Calculated properties

Task: estimate the PBEsol+SOC result for LaCe3Ni4Bi4 (P-43m).
Answer: DOS within ~0.4 eV of E$_F$ 1.876 states/eV per atom, maximum local spin moment 0.670 Bohr magnetons, maximum magnitude of the site-projected orbital moment 0.641 Bohr magnetons and excess enthalpy over a mechanical mixture of F-43m LaNiBi and F-43m CeNiBi 4.621 meV atom⁻¹

Q: What does r²SCAN give for a neutral In vacancy (site 2 of 2) in In2Ga5PAs6 (R3m) (42-atom cell) (remark: doubtful: the moment doesn't fit the electron count, so bands are partly filled on this k-mesh)?
A: The total spin magnetic moment of the cell is 0.775 Bohr magnetons and the maximum local spin moment is 0.225 Bohr magnetons.

Task: estimate the HSE result for ruthenium on the aluminum site in CsCl-type AlRh (12.5% Ru) (remark: doubtful).
Answer: total spin magnetic moment of the cell 4.168 Bohr magnetons

Task: estimate the mBEEF result for a neutral tungsten-site vacancy (site 4 of 4) in Mo$_7$W$_5$ (#10) (24-atom cell).
Answer: DOS within ~0.4 eV of E$_F$ 0.568 states/eV per atom

Q: What does r2SCAN+D3(BJ) give for yttrium on the hafnium site in HfTe$_6$TiZr (#156) (1 in 4)?
A: The DOS within ~0.4 eV of E$_F$ is 0.308 states/eV per atom.

Task: estimate the GGA-PBEsol result for ScZn$_3$Zr$_2$ (#123).
Answer: V/N 18 Å3/atom

Q: What does r2SCAN+D3(BJ)-ATM give for the (010) surface plane of O$_6$SnSr$_2$Zr (#14) (8.7 Å film)?
A: The surface formation energy is 1.6 J/m².

Task: estimate the r2SCAN+SOC result for the (100) surface plane of Ag$_3$Al$_4$Zn$_4$ (#2) (9.4 Å film).
Answer: theoretical band gap E$_g$ 0.0 eV

Task: estimate the MS2 result for Cu$_5$Sc (#216).
Answer: DOS within ~0.4 eV of E$_F$ 0.532 states/eV per atom

Q: What does LDA give for Se$_7$SiW$_4$ (#187) (close pair) (remark: doubtful: it includes the strain energy of another functional's geometry)?
A: The binding energy E$_b$ of the defect pair (negative for attraction) is -0.619 eV.

Q: What does PET-MAD-S 1.6 (machine-learned potential) give for Ge$_4$PdPt$_2$ (#166)?
A: The V/N is 18 Å3/atom.

Task: estimate the r²SCAN result for MnSc$_2$Si$_2$Ti (#115) (remark: doubtful).
Answer: V/N 17 Å3/atom

Q: What does GGA-PBEsol give for the (010) surface plane of GaIn$_4$P$_4$Sb (#44) (4.2 Å film)?
A: The mean NN distance is 2.464 Å, the film thickness measured between the outermost atomic centers is 5.263 Å and the smallest interatomic separation is 2.288 Å.

Q: What does GGA-PBEsol give for CrZn$_4$ (#87) (remark: without LO-TO splitting)?
A: The highest Γ-point phonon frequency is 213 cm^-1.

Task: estimate the GGA-PBEsol result for the (11-20) surface plane of Au$_2$CuGaSc$_4$ (#166) (11.7 Å film).
Answer: theoretical band gap E$_g$ 0.0 eV

Q: What does GGA-PBEsol give for a neutral Al interstitial in YSc2AlC (P4/mmm) (30-atom cell, from the pure elements)?
A: The E$_{form}$ is 1.0 eV.